According to DD-PBE0 on HSE06 geometries, Ge on Al's site next to interstitial N in wurtzite AlN in P63mc (charge -1, spin 1/2, about Cs symmetry, nucleus: Al with 4 N at 1.87 to 1.89 Å, 3.21 Å from the atom with the most spin, mean of 2 alike) (remark: this charge is never the stable one) has a ²⁷Al nuclear quadrupole coupling constant (NQCC) of 1.72 MHz and a net spin within the atom's Voronoi cell of 0.010 electrons.
According to r2SCAN on HSE06 geometries, N on O's site next to N on O's site in theta-Al2O3 in C2/m (charge -1, spin 1/2, on the O site with 3 Al at a mean 1.79 Å and the O site with 3 Al at a mean 1.79 Å, about C2h symmetry, nucleus: Al with 3 O at 1.77 to 1.80 Å and 1 N at 1.78 Å, 1.78 Å from the atom with the most spin, mean of 4 alike) (remark: this charge is never the stable one) has a ²⁷Al nuclear quadrupole coupling constant (NQCC) of -8.33 MHz and a net spin within the atom's Voronoi cell of 0.003 electrons.